At the HISS level, silicon dangling bond backed by one germanium, one oxygen and one silicon atom near the interface of HfO₂/SiO₂ on Si₀.₇₅Ge₀.₂₅(001) strained to the silicon lattice (0.6 Å into the Si0.75Ge0.25 from interface 1, the upper (001) face of Si0.75Ge0.25 against SiO2, total charge 0, reaction: Si-H → bare Si + H on a nearby anion) (remark: one path at one site in one model; the same calculation in HSE06 missed its lab check) shows a forward activation energy of 3.55 eV.

According to DFT (r2SCAN), a regular O atom near the interface of amorphous HfO2 on amorphous In2O3 (0.5 Å into the amorphous In2O3 from interface 2, total charge +1, reaction: O-H → H on another O, sought towards the channel's middle) (remark: one path at one site in one model; not checked against measurements) has a forward activation energy of 0.39 eV.

At the hybrid DFT (HSE06) level, a regular As-As bond near the Al₂O₃/As-terminated In₀.₅Ga₀.₅As(001) interface (1.2 Å into the In0.5Ga0.5As from interface 2, the lower As-terminated (001) face of In0.5Ga0.5As against Al2O3, total charge 0, reaction: As-As + H2 → As-H + H-As) (remark: one path at one site in one model; a higher saddle may be missing; more than one step, with one saddle converged; not checked against measurements) shows a forward activation energy of 0.89 eV and a reverse activation energy of 0.97 eV.

According to hybrid DFT (HSE06), GeO₂/Ge(001) interface with a nearby oxygen vacancy (0.6 Å into the amorphous GeO2 from interface 1, total charge 0, reaction: Ge-Ge + HF → Ge-F + H-Ge) (remark: one path at one site in one model; the bonds that change differ from those named; may include a change elsewhere in the stack; not checked against measurements) has a forward activation energy of 1.00 eV.

At the DFT (r2SCAN) level, a Ga DB (As_2O back-bonded) near Al₂O₃/GaAs(001) with Ga termination (0.8 Å into the GaAs from interface 1, the upper cation-terminated (001) face of GaAs against Al2O3, total charge 0, reaction: Ga-H → H in one of that atom's back bonds) (remark: one path at one site in one model; not checked against measurements) shows a forward activation energy of 1.78 eV, a reverse activation energy of 0.28 eV and an energy of reaction (final minus initial state) of 1.49 eV.

According to hybrid DFT (HSE06), regular O site near the interface between amorphous InGaZnO₄ and amorphous SiO₂ on top of it, model 2 (2.3 Å into the amorphous InGaZnO4 from interface 1, total charge +1, reaction: O-H → H on another O, sought towards the channel's middle) (remark: one path at one site in one model; not checked against measurements) has a forward activation energy of 1.37 eV, a reverse activation energy of 0.66 eV and an energy of reaction (final minus initial state) of 0.71 eV.

According to HISS, a regular Si-N bond near the interface of Si3N4 on the polar faces of GaN (1.1 Å into the amorphous Si3N4 from interface 2, the N face, (000-1), of GaN against Si3N4, total charge 0, reaction: Si-N + HF → Si-F + H-N) (remark: one path at one site in one model; the bonds that change differ from those named; may include a change elsewhere in the stack; not checked against measurements) has a forward activation energy of 2.84 eV, a reverse activation energy of 3.47 eV and an energy of reaction (final minus initial state) of -0.63 eV.

At the hybrid DFT (HSE06) level, a Si dangling bond (backed by two Si and one O) near the interface of HfO2/SiO2 on Si(001) (0.5 Å into the Si from interface 4, the lower (001) face of Si against SiO2, total charge +1, reaction: Si-H + H on an anion → bare Si + H2) (remark: one path at one site in one model; the reactants have a lower arrangement; this method missed its lab check) shows a forward activation energy of 0.90 eV and an energy of reaction (final minus initial state) of 0.32 eV.

According to RPBE, a Ge dangling bond (backed by two Si and one Ge) near the interface of SiO2 on relaxed Si0.25Ge0.75(001) (1.4 Å into the Si0.25Ge0.75 from interface 1, total charge 0, reaction: Ge• + HF → Ge-F + H) (remark: one path at one site in one model; the released atom ends up bonded, not free; not checked against measurements) has a forward activation energy of 1.48 eV.

At the r²SCAN+rVV10 level, an O vacancy near the interface of SiO2 on the polar faces of 4H-SiC (0.4 Å into the amorphous SiO2 from interface 2, the C face, (000-1), of 4H-SiC against SiO2, total charge 0, reaction: Si-C + H2O → Si-OH + H-C) (remark: one path at one site in one model; not checked against measurements) shows a forward activation energy of 0.21 eV, a reverse activation energy of 3.10 eV and an energy of reaction (final minus initial state) of -2.90 eV.

At the RPBE level, a threefold-coordinated Si atom with one dangling bond and three N neighbours, near the interface between Si₃N₄ and the polar faces of Al₀.₂₅Ga₀.₇₅N (1.0 Å into the amorphous Si3N4 from interface 2, the N face, (000-1), of Al0.25Ga0.75N against Si3N4, total charge 0, reaction: Si• + H2O → Si-OH + H) (remark: one path at one site in one model; the released atom ends up bonded, not free; not checked against measurements) shows a forward activation energy of 1.08 eV, a reverse activation energy of 0.75 eV and an energy of reaction (final minus initial state) of 0.32 eV.

According to DFT (r2SCAN), a near-interface Si dangling bond with three O back-bonds at SiO₂/Si-strained Si₀.₇₅Ge₀.₂₅(001) (3.6 Å into the amorphous SiO2 from interface 2, total charge 0, reaction: Si-H + H′2 → Si-H′ + HH′) (remark: one path at one site in one model; the same calculation in HSE06 missed its lab check) has a forward activation energy of 2.34 eV, a reverse activation energy of 2.63 eV and an energy of reaction (final minus initial state) of -0.29 eV.

According to DFT (r2SCAN), oxygen vacancy near the a-Al₂O₃/a-InGaZnO₄ interface (0.6 Å into the amorphous Al2O3 from interface 1, total charge +1, reaction: H in the O vacancy → the vacancy + H on a nearby anion) (remark: one path at one site in one model; may include a change elsewhere in the stack; not checked against measurements) has a forward activation energy of 1.58 eV.

According to HISS, a Si dangling bond (backed by three Si, a model of the Pb1 centre) near the interface of SiO₂/Si(001) (0.6 Å into the Si from interface 2, total charge 0, reaction: Si-H + H′2 → Si-H′ + HH′) (remark: one path at one site in one model; the same calculation in HSE06 missed its lab check) has a forward activation energy of 2.72 eV, a reverse activation energy of 2.90 eV and an energy of reaction (final minus initial state) of -0.18 eV.

According to LC-ωPBE, an interfacial Ge dangling bond (Si₂Ge back-bonds) at SiO₂ on unstrained Si₀.₅Ge₀.₅(001) (1.4 Å into the Si0.5Ge0.5 from interface 1, total charge 0, reaction: Ge• + H2 → Ge-H + H) (remark: one path at one site in one model; the released atom ends up bonded, not free; an end point may not be fully relaxed; the same calculation in HSE06 missed its lab check) has a forward activation energy of 1.26 eV, a reverse activation energy of 0.93 eV and an energy of reaction (final minus initial state) of 0.33 eV.

At the hybrid DFT (HSE06) level, oxygen vacancy near the a-HfO₂/a-InGa₃Zn₂O₈ interface (2.6 Å into the amorphous InGa3Zn2O8 from interface 2, total charge +1, reaction: H in the O vacancy → the vacancy + H on a nearby anion) (remark: one path at one site in one model; not checked against measurements) shows a forward activation energy of 1.48 eV.

At the DFT (r2SCAN) level, an In dangling bond (back-bonded to two P and one O) near the HfO₂/In-terminated InP(001) interface (0.9 Å into the InP from interface 2, the lower cation-terminated (001) face of InP against HfO2, total charge +1, reaction: In-H + H in a bond of the channel → bare In + H2) (remark: one path at one site in one model; the bonds that change differ from those named; the reactants have a lower arrangement; not checked against measurements) shows a forward activation energy of 0.37 eV.

According to DFT (r2SCAN), Ge dangling bond with two Ge and one O back bonds near the Ge(001)/SiO₂ interface (0.6 Å into the Ge from interface 1, total charge 0, reaction: Ge-H → bare Ge + H in a nearby bond) (remark: one path at one site in one model; not checked against measurements) has a forward activation energy of 1.84 eV, a reverse activation energy of 0.60 eV and an energy of reaction (final minus initial state) of 1.24 eV.

According to r²SCAN+rVV10, an O vacancy in the near-interface region of amorphous Al₂O₃ on (001)-oriented bixbyite In₂O₃ (5.2 Å into the amorphous Al2O3 from interface 1, total charge 0, reaction: the O vacancy + H2 → 2 H on its cations) (remark: one path at one site in one model; not checked against measurements) has a forward activation energy of 0.81 eV, a reverse activation energy of 2.30 eV and an energy of reaction (final minus initial state) of -1.49 eV.

According to HISS, oxygen vacancy near the a-Al₂O₃/a-In₃GaZn₂O₈ interface (1.3 Å into the amorphous Al2O3 from interface 1, total charge +2, reaction: H in the O vacancy + H on a nearby anion → the vacancy + H2) (remark: one path at one site in one model; an end point may not be fully relaxed; may include a change elsewhere in the stack; the path dips below its start; not checked against measurements) has a forward activation energy of 0.16 eV and an energy of reaction (final minus initial state) of -0.29 eV.

At the DFT (r2SCAN) level, Si₂N₂O/Si(001) interface with a nearby nitrogen vacancy (0.2 Å into the Si from interface 1, total charge +2, reaction: H in the N vacancy → the vacancy + H on a nearby anion) (remark: one path at one site in one model; not checked against measurements) shows a forward activation energy of 2.13 eV, a reverse activation energy of 1.69 eV and an energy of reaction (final minus initial state) of 0.44 eV.

According to HISS, non-defect O atom near the interface of a-InGa₃Zn₂O₈ with an a-Al₂O₃ overlayer (1.9 Å into the amorphous Al2O3 from interface 2, total charge +1, reaction: O-H → H on another O, sought towards the channel's middle) (remark: one path at one site in one model; not checked against measurements) has a forward activation energy of 0.64 eV, a reverse activation energy of 0.26 eV and an energy of reaction (final minus initial state) of 0.38 eV.

According to hybrid DFT (HSE06), a regular Hf-O bond near the interface of monoclinic HfO2(001) on amorphous SiO2 (0.3 Å into the monoclinic HfO2 from interface 1, total charge 0, reaction: Hf-O + HF → Hf-F + H-O) (remark: one path at one site in one model; the bonds that change differ from those named; not checked against measurements) has a forward activation energy of 0.33 eV, a reverse activation energy of 0.40 eV and an energy of reaction (final minus initial state) of -0.07 eV.

According to DFT (r2SCAN), an O vacancy near the interface of Al2O3 on Ge(001) (0.4 Å into the amorphous Al2O3 from interface 1, the upper (001) face of Ge against Al2O3, total charge +1, reaction: H in the O vacancy → the vacancy + H on a nearby anion) (remark: one path at one site in one model; an end point may not be fully relaxed; may include a change elsewhere in the stack; not checked against measurements) has a forward activation energy of 2.08 eV.